DFT results

Crystal; Symmetry; Case; Method; Remark; Result
Si; Fd-3m; As on Si's site at the perfect screw dislocation, Burgers vector 1/2⟨110⟩, line along ⟨110⟩, core structure: glide set, reconstructed with a double period, one defect per 15.4 Å of line; dielectric-dependent r²SCAN hybrid on r²SCAN geometries; the same calculation in r2SCAN missed its lab check; segregation energy to the dislocation for charge state +1, sign chosen so that positive means attraction 0.09 eV
V_O + H near the interface of a-Al2O3 on a-SiO2; -; 2.1 Å into the amorphous Al2O3 from interface 1; HSE06; "one site in one model; the defect moves or rebonds away from this site; includes a wider rearrangement of the stack; not checked against measurements"; binding energy with respect to atomic H (positive = exothermic binding) at E_F = E_C of amorphous Al2O3 4.03 eV
Ge vacancy near the interface in a HfO2/SiO2/Si0.5Ge0.5(001) stack, Si0.5Ge0.5 strained to Si; -; 1.7 Å into the Si0.5Ge0.5 from interface 1, the upper (001) face of Si0.5Ge0.5 against SiO2, at a site bonded to 4 Si, Fermi level at the VBM of Si0.5Ge0.5, against Ge; r2SCAN; "one site in one model; the defect moves or rebonds away from this site; not converged with the cell's size; not checked against measurements"; E_form(q = +1) 3.50 eV
free-standing La2O3 (0001) thin film of 4 cation layers (hexagonal, P-3m1); -; indexed on a 3.9 × 3.9 × 6.1 Å cell, 2×2 cell, with 5 HF taken up on each face per 53 Å² cell; one-shot HSE06 on r²SCAN+rVV10 orbitals and geometries; "not checked against measurements; the film left that phase as it relaxed, and what it became depends on the search; the phase may yet survive in DFT; sensitive to the arrangement of H; the k-mesh can miss a band edge"; "energy from the valence band maximum to the vacuum level (average of both surfaces) 6.36 eV; E_ea averaged over the two sides 0.67 eV; calculated bandgap (counting any surface states) 5.69 eV"
β-Ga2O3; #12; Ti dopant on a Ga site neighboring a Ca dopant on a Ga site, charge +1, spin 1/2, on the Ga site with 6 O at a mean 2.00 Å and the Ga site with 6 O at a mean 2.00 Å, about C1 symmetry, nucleus: Ga with 4 O at 1.80 to 1.91 Å, 1.91 Å from the atom with the most spin; HSE06; -; "⁶⁹Ga nuclear quadrupole coupling eQV_zz/h 36.9 MHz; electric field gradient asymmetry parameter 0.29; N↑ − N↓ in the atom's Voronoi cell -0.005 electrons; s-projected spin magnetization within the atom's PAW sphere -0.004 electrons; atomic p spin population ρ_p (PAW sphere) -0.009 electrons; N_d↑ − N_d↓ in the atom's PAW sphere 0.005 electrons"
atomic O adsorbed on Ru(10-15) precovered with 1.8 PhEt per nm²; -; 1.69 nm² cell, PhEt: ethylbenzene; rev-vdW-DF2; -; shortest O-Ru distance (adsorbate O, surface Ru) 1.90 Å
Ga-Zn-O in the amorphous phase (Ga:Zn at. ratio 2:1); -; "Ga atom (bonded to 4 O; to 5 O without the defect; 3.90 Å from the defect) at interstitial H (charge -1; as a hydroxyl; nearest metals Ga at 2.4 Å, Ga at 2.4 Å, Ga at 2.7 Å, Zn at 2.8 Å and Ga at 3.1 Å)"; r2SCAN; "not checked against measurements; a learned potential made the glass; metals trap two of the electrons; includes a lasting rearrangement of the glass; without the cell's charged background, about 0.2 eV higher per unit of positive charge; with the core hole its sign may differ"; "initial-state Ga 1s core-level binding energy shift relative to the Ga average in the defect-free film -0.05 eV; initial-state ΔBE(Ga 1s) vs. the same atom without the defect -0.10 eV"
zinc blende GaAs; -; Ga-on-As antisite defect neighboring a B dopant on a Ga site, charge +1, spin 1/2, about Cs symmetry, nucleus: Ga with 3 As at 2.44 to 2.47 Å and 1 Ga at 2.57 Å, 2.57 Å from the atom with the most spin, mean of 2 alike; HSE06; "probably depends on the cell's size; the isotropic part lacks core polarization"; "principal value of A(⁶⁹Ga) closest to zero 221 MHz; middle principal value of A(⁶⁹Ga) by magnitude 225 MHz; principal value of A(⁶⁹Ga) with the greatest magnitude 352 MHz"
cubic Y2O3; Ia-3; Al on Y's site next to Ca on Y's site, charge 0, spin 1/2, on the Y site with 6 O at a mean 2.28 Å and the Y site with 6 O at a mean 2.28 Å, about C1 symmetry, nucleus: Y with 6 O at 2.22 to 2.40 Å, 2.22 Å from the atom with the most spin; DD-PBE0 on HSE06 geometries; "a lower, rearranged state exists; the isotropic part lacks core polarization"; "⁸⁹Y Fermi contact coupling a_iso 9.35 MHz; A_dip(⁸⁹Y) (A∥ = A_iso + 2A_dip) 0.22 MHz"
Co(tmeda)Cl adsorbed on Co(0001); -; tmeda: tetramethylethylenediamine; r²SCAN+rVV10//rev-vdW-DF2; "the same calculation in rev-vdW-DF2 missed its lab check; a pose with a barely broken bond is lower; some starts fell apart, so it may be short-lived"; formation energy referenced to solid Co and gas-phase CH4, NH3, HCl and H2 3.59 eV
Mo; #229; foreign Pd atom on the (110) crystal face, unreconstructed, with the step along [1-11], on the vicinal (5 4 -1) surface with terraces 11.5 Å wide, one Pd per 8.1 Å of step, with Pd in place of a top-layer Mo atom in the terrace's middle; PBEsol; converged only to about 0.04 eV; work function minus that of the bare surface 0.01 eV
cubic In2O3; -; Ga dopant on an In site neighboring a Ga dopant on an In site, in its lowest form at each charge; r2SCAN; "the supercell may bias an open shell's anisotropy; not checked against measurements"; "P_min (q = +1, E_F at VBM), lowest principal value of the elastic dipole tensor P_ij (P > 0 for expansion) -17.3 eV; intermediate principal double-force moment of the defect (elastic dipole, positive = expansive), charge +1, Fermi level at the top of the valence band -15.6 eV; largest principal value of the elastic dipole tensor in charge state +1 with the Fermi level at the VBM (positive for lattice expansion) -12.8 eV"
Al1 C1 V2; #194; interstitial Li atom; optB86b-vdW on r²SCAN geometries; not checked against measurements; dissolution energy of Li, referenced to bulk Li 2.58 eV
aqueous cleavage of the Si-Si bond of SiH-Si at a corner of a ten-atom cage cut from silicon and capped with H, as on a (111) face (a cluster model of silicon) by F⁻ with NH4⁺; -; 3 further explicit waters, etchant at 1 mol/L, its parts already together, direct path with no adduct; LC-ωPBE-D3(BJ)/SMD//B3LYP-D4; "this method missed its lab check; rough, as its top isn't a saddle; B3LYP-D4 and ωB97M-V disagree, so the saddle may be misplaced"; "ΔG‡(25 °C, largest rise from reactants or any earlier minimum) 138.1 kJ mol⁻¹; log10 of the Eyring rate constant per bond (s⁻¹) at 25 °C and 1 M preassociated etchant -11.4"
monoclinic HfO2; #14; Sr dopant on a Hf site neighboring a C dopant on an O site, charge -1, spin 1/2, on the O site with 3 Hf at a mean 2.08 Å, about C1 symmetry, nucleus: Sr with 6 O at 2.27 to 2.48 Å, part of the defect, 2.86 Å from the atom with the most spin; PBEsol on HSE06 geometries; the isotropic part lacks core polarization; "⁸⁷Sr Fermi contact constant a 1.41 MHz; b(⁸⁷Sr) (hyperfine convention A∥ = a + 2b) -0.26 MHz"
amorphous indium tungsten oxide (In:W = 14:1 in atomic ratio) with interstitial hydrogen; -; 156-atom sample no. 4; DD-PBE0; "a learned potential made the glass; the activation energy is too high, to judge by measurements on In-Ga-Zn oxides"; minimax barrier for long-range diffusion starting at the lowest-energy site, charge state +1 1.16 eV
W(NtBu)2(NMe2)2 adsorbed on Ge(100)-(2×1), with one OH and one H on each dimer, and every OH on the same side of the row; -; coverage 0.39 per nm², intact; r²SCAN+rVV10; not checked against measurements; E_ad (negative values indicate attraction to the surface) -0.94 eV
amorphous In-Ga oxide (In:Ga = 1:1); -; "O atom (bonded to 1 In and 2 Ga; 3.46 Å from the defect) at an O vacancy with one H 2.5 Å away (charge -1; as H on metal; the missing O was bonded to 3 In; the metals nearest to the vacant site are In at 1.6 Å, In at 1.9 Å, In at 2.2 Å, Ga at 3.2 Å and In at 3.5 Å)"; r2SCAN; "such values missed their lab check; a learned potential made the glass; metals trap two of the electrons, and in HSE06 such forms are almost never as stable as charge +1"; "¹⁷O quadrupole coupling constant (C_Q) 6.45 MHz; quadrupolar asymmetry parameter η_Q 0.12"
glassy SiO2 of low density; -; reaction Si-O + H2 → Si-H + H-O of one molecule with one Si-O bond, at one 1.61 Å bond picked as typical, with the attacked Si bonded to 4 O, and the leaving O to 2 Si at an angle of 146° to the bond; PBE0-D3(BJ) on r²SCAN+rVV10 geometries; "barely checked against measurements; the glass is a bond-switching model; probably about 0.2 eV too low, to judge by coupled cluster on molecules; the attacked bond doesn't fully break"; "TS energy (relative to the isolated molecule and bare glass) 2.47 eV; E_TS − E(lowest state of the molecule beside the bond) 2.58 eV"
oxygen vacancy near the SiO2/GaN(1-100) interface; -; 0.7 Å into the amorphous SiO2 from interface 1, total charge +2, reaction: H in the O vacancy + H on a nearby anion → the vacancy + H2; r²SCAN + transition-state theory with a kT/h prefactor; "one path at one site in one model; the H2 is bound to the site; not checked against measurements"; "lg(k_f/s⁻¹), ZPE-corrected, at 125 °C 7.2; lg(k_f/s⁻¹), ZPE-corrected, at 400 °C 9.7; log10 k_−1 (k_−1 in s⁻¹, reverse step, ZPE-corrected) at 125 °C 3.3; log10 k_−1 (k_−1 in s⁻¹, reverse step, ZPE-corrected) at 400 °C 7.5"
PCH3(ads) → CH3(ads) + P(ads) on Al/Cu-terminated η2-CuAl(001) in the b < c < a axis setting; -; -; harmonic transition-state theory on rev-vdW-DF2; this method missed its lab check on barriers; "log10 of the forward rate constant in s⁻¹ at 200 °C 2.0; log10 of the forward rate constant in s⁻¹ at 300 °C 3.9; log10 of the forward rate constant in s⁻¹ at 400 °C 5.3; log10(k_rev/s⁻¹) at 300 °C, per site at unit coverages -2.1"
hydrogen interstitial (H_i) in a-In-Ga-Zn-O with In:Ga:Zn = 2:2:1; -; 168-atom sample no. 6, Fermi level at the conduction band minimum, against ½H2; HSE06 (relaxed in HSE06); "a learned potential made the glass; not checked against measurements; includes a lasting rearrangement of the glass"; most-stable-site formation energy (charge -1, OH plus two adjacent trapped electrons) -0.22 eV
ordered Si0.5Ge0.5; #216; Si primary knock-on atom (PKA), bonded to 4 Ge, 144-atom cell at 0 K, kicked along [-1 0.15 0.55], 46° from pointing at a bonded neighbour, on a line that passes 1.1 Å from the Ge atom 4.5 Å ahead, one trajectory after a recoil of 29.7 eV; RPBE on r²SCAN geometries; not checked against measurements; maximum potential energy along the trajectory relative to the perfect crystal 21.57 eV
conversion of the ring species cyclo[CH(SiI3)CHCHCHCH]* to cyclo[CH(SiI2)CHCHCHCH]* with release of I* onto Co/Si-terminated CoSi2(110); -; -; optB88-vdW//rev-vdW-DF2; "the same calculation in rev-vdW-DF2 missed its lab check; DFT didn't follow the whole path"; "E_TS − E_IS, with the adsorbed reactant as initial state 0.46 eV; transition-state energy referenced to the vapour-phase reactant -1.25 eV"
monoclinic ZrO2; -; W dopant on a Zr site, charge +1, spin 1/2, about C1 symmetry, nucleus: O with 1 W at 2.04 Å and 3 Zr at 2.19 to 2.33 Å, 2.04 Å from the atom with the most spin; HSE06; -; "¹⁷O A-tensor eigenvalue of smallest magnitude 3.42 MHz; ¹⁷O HFC principal value A_ii (second largest in magnitude) 5.84 MHz; ¹⁷O A-tensor eigenvalue of largest magnitude -5.96 MHz; core contribution to the ¹⁷O Fermi contact term 0.66 MHz"
amorphous tin zinc oxide (Sn:Zn = 1:2 in atomic ratio) with interstitial hydrogen; -; 154-atom sample no. 2, Fermi level at the conduction band minimum, against ½H2; r2SCAN; "a learned potential made the glass; not checked against measurements; corrected for the glass's own relaxation"; ΔE_f of the most stable configuration among the sites, q = +1 -1.30 eV
O* on Rh(111) in the presence of 1.9 adsorbed MeCp per nm²; -; 1.57 nm² cell; optB88-vdW//rev-vdW-DF2; the same calculation in rev-vdW-DF2 missed its lab check on clean surfaces; formation energy w.r.t. H2O(g) + H2(g) 0.16 eV
amorphous indium gallium zinc oxide with an atomic ratio of In:Ga:Zn = 3:1:2; -; "O atom (neighbours Ga at 1.92 Å (which has 5 O), Zn at 2.07 Å (4 O), In at 2.12 Å (4 O), Zn at 2.25 Å (5 O); 3.31 Å from the defect) at an O vacancy (charge 0; the missing O was bonded to 3 In; nearest metals In at 1.9 Å, In at 1.9 Å, In at 2.3 Å, Zn at 3.5 Å and Zn at 3.5 Å)"; LAK on r²SCAN geometries; "such values missed their lab check; a learned potential made the glass; the sign means little, as η is near 1"; "¹⁷O quadrupole coupling constant (C_Q) 3.26 MHz; quadrupolar asymmetry parameter η_Q 0.83"
interstitial O atom near the interface of a SiO2 layer on Si(111); -; 9.0 Å into the Si from interface 2, bonded to 2 Si at charge 0; HSE06; one site in one model; "total spin moment in charge state 0 0.00 μ_B; nearest-neighbor distance of the O atom, to Si, charge state 0 1.618 Å; IAO charge on the oxygen atom (q = 0) -0.92 e"
Cu(hfac)2 adsorbed on Al-terminated θ-CuAl2(001) precovered with 10.9 H per nm²; -; 1.83 nm² cell, hfac: hexafluoroacetylacetonate; r²SCAN+rVV10//rev-vdW-DF2; "the same calculation in rev-vdW-DF2 missed its lab check on clean surfaces; the surface itself rearranges; the layer rearranges into a higher form than its reference, and a lower one may exist; it may split as it lands"; "adsorption energy, with more negative values meaning stronger binding -4.98 eV; change in adsorption energy relative to the clean surface (positive = weaker binding) 1.52 eV"
cubic CdS; #216; interstitial Au atom, in the growth that favours it most, with chemical potentials relative to the elements of 0 eV for Au; r²SCAN with HSE06 band edges; "a lower state may be missing; not checked against measurements"; "defect formation energy at the valence band maximum (q = +1) -0.02 eV; formation energy for E_F in the middle of the band gap 1.03 eV"
clean (001)-oriented C54 TiSi2 surface; -; "surface Ti atom (bonded to 8 Si, and to S of the adsorbate; 0.1 Å below the adsorbate-free surface's top heavy atom) beside reacted SF4 (split into S (on Si and Ti), 3 × F (on Ti) and F (on Si and Ti)), coverage 0.64 per nm²"; r²SCAN+rVV10; "the thin slab distorts; the surface is metastable, as it has a lower form; other products may be lower"; "shortest Ti–Si bond 2.53 Å; Ti-Si bond length (max) 3.05 Å; surface–adsorbate Ti–S bond length 2.50 Å"